According to r2SCAN + T-matrix and Boltzmann transport, a substitutional Mn impurity at the In site in ZnInGaO4 (zinc indium gallium oxide) (R3m) (ordered cell, q = +1, 3 unpaired spins, no phonon-electron scattering, n_def = 1e20 cm⁻³, isotropic average) (remark: this method missed its lab check on dopants that give free carriers; the defect's scattering is probably a little low; leaves out scattering by the defect's spin or reorientation; the change in the bonds probably reaches beyond the atoms calculated; the real, disordered material conducts heat much less well) has a lattice thermal conductivity at 300 K (free paths limited by boundaries to 20 nm) of 5.23 W/(m K), a lattice thermal conductivity at 300 K (free paths limited by boundaries to 100 nm) of 9.11 W/(m K) and a lattice thermal conductivity at 300 K (free paths limited by boundaries to 1000 nm) of 15.2 W/(m K). At the r2SCAN + T-matrix and Boltzmann transport level, a substitutional Co impurity at the Ga site in wurtzite GaN (q = +2, w/o free-carrier scattering, directional avg.) (remark: this method missed its lab check on dopants that give free carriers; the defect's scattering is probably a little low; the change in the bonds probably reaches beyond the atoms calculated) shows a lattice thermal conductivity at 300 K (1e17 defects/cm³) of 240 W/(m K), a lattice thermal conductivity at 300 K (1e18 defects/cm³) of 238 W/(m K), a lattice thermal conductivity at 300 K (1e19 defects/cm³) of 222 W/(m K), a lattice thermal conductivity at 300 K (1e20 defects/cm³) of 161 W/(m K) and a lattice thermal conductivity at 300 K (1e21 defects/cm³) of 89.1 W/(m K). At the HSE06 (partly with r2SCAN force constants) + T-matrix and Boltzmann transport level, a substitutional K impurity at the Si site in 4H-SiC (4H, site Si_k, q = +1, 2S = 2, no phonon-carrier scattering, directional avg.) (remark: the same calculation in r2SCAN missed its lab check on dopants that give free carriers; the defect's scattering is probably a little low; leaves out scattering by the defect's spin or reorientation; from a small supercell, whose images affect the defect strongly) shows a lattice thermal conductivity at 300 K (1e17 defects/cm³) of 466 W/(m K), a lattice thermal conductivity at 300 K (1e18 defects/cm³) of 435 W/(m K), a lattice thermal conductivity at 300 K (1e19 defects/cm³) of 332 W/(m K) and a lattice thermal conductivity at 300 K (1e20 defects/cm³) of 169 W/(m K). According to HSE06 (partly with r2SCAN force constants) + T-matrix and Boltzmann transport, W on Si's site in zinc-blende GeSi (F-43m) (ordered model, charge -1, 1 unpaired electron, no free-carrier scattering, 1e20 defects/cm³) (remark: the same calculation in r2SCAN missed its lab check on dopants that give free carriers; leaves out scattering by the defect's spin or reorientation; from a small supercell, whose images affect the defect strongly; the real, disordered material conducts heat much less well; the force constants are rough) has a lattice thermal conductivity at 300 K (free paths limited by boundaries to 20 nm) of 7.30 W/(m K), a lattice thermal conductivity at 300 K (free paths limited by boundaries to 100 nm) of 13.5 W/(m K) and a lattice thermal conductivity at 300 K (free paths limited by boundaries to 1000 nm) of 20.8 W/(m K). At the r2SCAN + T-matrix and Boltzmann transport level, a substitutional Ir impurity at the In site in bixbyite In2O3 (S6-symmetric In site, q = +1, 1 unpaired electron(s), no free-carrier scattering, 1×10²⁰ cm⁻³) (remark: this method missed its lab check on dopants that give free carriers; leaves out scattering by the defect's spin or reorientation) shows a lattice thermal conductivity at 300 K (with only the defect's mass change) of 12.5 W/(m K). At the PBEsol (partly with r2SCAN force constants) + T-matrix and Boltzmann transport level, substitutional Re in C (Fd-3m) (charge state +1, 2 unpaired electrons, free-carrier scattering neglected) (remark: the same calculation in r2SCAN missed its lab check on dopants that give free carriers; leaves out scattering by the defect's spin or reorientation; from a small supercell, whose images affect the defect strongly) shows a lattice thermal conductivity at 300 K (1e17 defects/cm³) of 2300 W/(m K), a lattice thermal conductivity at 300 K (1e18 defects/cm³) of 2120 W/(m K), a lattice thermal conductivity at 300 K (1e19 defects/cm³) of 1370 W/(m K) and a lattice thermal conductivity at 300 K (1e20 defects/cm³) of 401 W/(m K). At the PBEsol (partly with r2SCAN force constants) + T-matrix and Boltzmann transport level, W at an interstitial site in cubic BAs (F-43m) (charge state q = 0) (remark: the same calculation in r2SCAN missed its lab check; rough, as it's largely extrapolated to long waves; from a small supercell, whose images affect the defect strongly; the force constants are rough) shows a lattice thermal conductivity at 300 K (1e21 defects/cm³) of 23.4 W/(m K). According to HSE06 (partly with r2SCAN force constants) + T-matrix and Boltzmann transport, a substitutional Sr impurity at the Ga site in beta-Ga2O3 (defect density 1e20 cm⁻³, oct. Ga site, defect charge -1, no ph-e scattering, b < c < a setting) (remark: the same calculation in r2SCAN missed its lab check on dopants that give free carriers; the defect's scattering is probably a little low) has a lattice thermal conductivity at 300 K (along a) of 9.78 W/(m K), a lattice thermal conductivity at 300 K (along b) of 15.6 W/(m K) and a lattice thermal conductivity at 300 K (perpendicular to a and b) of 12.7 W/(m K). At the r2SCAN + T-matrix and Boltzmann transport level, interstitial Ni in wurtzite AlN (P63mc) (charge +1, 1 unpaired electron, no free-carrier scattering, averaged over directions) (remark: this method missed its lab check on dopants that give free carriers; the defect's scattering is probably a little low; leaves out scattering by the defect's spin or reorientation) shows a lattice thermal conductivity at 300 K (1e17 defects/cm³) of 342 W/(m K), a lattice thermal conductivity at 300 K (1e18 defects/cm³) of 326 W/(m K), a lattice thermal conductivity at 300 K (1e19 defects/cm³) of 250 W/(m K), a lattice thermal conductivity at 300 K (1e20 defects/cm³) of 115 W/(m K) and a lattice thermal conductivity at 300 K (1e21 defects/cm³) of 32.4 W/(m K). At the HSE06 (partly with r2SCAN force constants) + T-matrix and Boltzmann transport level, Sr on Si's site in beta-Si3N4 (P63/m) (charge -2, Sr relaxed off the site, like an interstitial beside a vacancy, no free-carrier scattering, 1e20 defects/cm³) (remark: the same calculation in r2SCAN missed its lab check on dopants that give free carriers; the defect's scattering is probably a little low; this method makes the pure crystal's conductivity far too high) shows a lattice thermal conductivity at 300 K (perpendicular to c) of 51.9 W/(m K) and a lattice thermal conductivity at 300 K (along c) of 83.1 W/(m K). At the HSE06 (partly with r2SCAN force constants) + T-matrix and Boltzmann transport level, a substitutional Si impurity at the Zn site in zinc-blende ZnSe (F-43m) (q = +2, defect density 1×10²⁰ cm⁻³, without phonon-carrier scattering) (remark: the same calculation in r2SCAN missed its lab check on dopants that give free carriers; the defect's scattering is probably a little low) shows a lattice thermal conductivity at 300 K (with only the defect's force-constant change) of 12.9 W/(m K). At the PBEsol (partly with r2SCAN force constants) + T-matrix and Boltzmann transport level, a substitutional Hf impurity at the Ga site in zinc-blende GaSb (F-43m) (q = +1, defect density 1×10²⁰ cm⁻³, without phonon-carrier scattering) (remark: the same calculation in r2SCAN missed its lab check on dopants that give free carriers; the host's gap nearly or wholly closes in this functional) shows a lattice thermal conductivity at 300 K (with only the defect's mass change) of 18.3 W/(m K). According to PBEsol (partly with r2SCAN force constants) + T-matrix and Boltzmann transport, Al at an interstitial site in cubic InAs (F-43m) (q = +3, defect density 1×10²⁰ cm⁻³, without phonon-carrier scattering) (remark: the same calculation in r2SCAN missed its lab check on dopants that give free carriers; the defect's scattering is probably a little low; the host's gap nearly or wholly closes in this functional) has a lattice thermal conductivity at 300 K (with only the defect's force-constant change, as if it had no mass) of 11.9 W/(m K). According to PBEsol (partly with r2SCAN force constants) + T-matrix and Boltzmann transport, C at an interstitial site in rock-salt MgO (q = +4, defect density 1×10²⁰ cm⁻³, without phonon-carrier scattering) (remark: the same calculation in r2SCAN missed its lab check on dopants that give free carriers; the defect's scattering is probably a little low) has a lattice thermal conductivity at 300 K (with only the defect's force-constant change, as if it had no mass) of 32.5 W/(m K). At the HSE06 (partly with r2SCAN force constants) + T-matrix and Boltzmann transport level, a substitutional Fe impurity at the Sn site in rutile SnO2 (charge state -1, 5 unpaired electrons, free-carrier scattering neglected, defect concentration 1 × 10²⁰ cm⁻³, directionally averaged) (remark: the same calculation in r2SCAN missed its lab check on dopants that give free carriers; the defect's scattering is probably a little low; leaves out scattering by the defect's spin or reorientation) shows a lattice thermal conductivity at 300 K (free paths limited by boundaries to 20 nm) of 11.7 W/(m K), a lattice thermal conductivity at 300 K (free paths limited by boundaries to 100 nm) of 22.3 W/(m K) and a lattice thermal conductivity at 300 K (free paths limited by boundaries to 1000 nm) of 35.0 W/(m K). At the r2SCAN + T-matrix and Boltzmann transport level, a substitutional vanadium impurity at the Zn site in wurtzite ZnO (orientation-averaged, defect charge +1, spin moment 2 μB, neglecting scattering by free electrons and holes) (remark: this method missed its lab check on dopants that give free carriers; the defect's scattering is probably a little low; leaves out scattering by the defect's spin or reorientation) shows a lattice thermal conductivity at 300 K (1e17 defects/cm³) of 48.1 W/(m K), a lattice thermal conductivity at 300 K (1e18 defects/cm³) of 48.0 W/(m K), a lattice thermal conductivity at 300 K (1e19 defects/cm³) of 47.6 W/(m K), a lattice thermal conductivity at 300 K (1e20 defects/cm³) of 43.7 W/(m K) and a lattice thermal conductivity at 300 K (1e21 defects/cm³) of 28.4 W/(m K).